First-principles data

Within r2SCAN, Pd$_{2}$Pt$_{2}$Au$_{3}$ (C2/m) is found to have a Bader volume averaged over Pd sites of 14.5 Å^3, a Bader volume averaged over Pt sites of 16.7 Å^3 and a Bader volume averaged over Au sites of 16.7 Å^3.
C26H24Cl6Ga2P2 (P-1) was studied in r2SCAN+rVV10, where its NN C–H separation equals 1.08 Å, its smallest carbon–carbon separation d$_{min}$ equals 1.39 Å, its NN C–P separation equals 1.79 Å and its NN Ga–Cl separation equals 2.17 Å.
Within r2SCAN, Sc$_{3}$CoSi$_{2}$ (Pnma) is found to have an average Bader charge of Sc of 1.49 e, an average Bader charge of Co of -1.08 e and an average Bader charge of Si of -1.69 e.
MgZr (P4/nmm) was studied in r2SCAN, where its plasma frequency equals 4.24 eV, its v$_{F}$,rms equals 5.22 ×10⁵ m/s, its resistivity–mean free path product (ρλ) equals 15.8 ×10⁻¹⁶ Ω m², its smallest intraband plasma frequency equals 3.41 eV, its maximum plasma frequency equals 4.60 eV and its product of resistivity and electron mean free path along the most favourable axis equals 13.3 ×10⁻¹⁶ Ω m².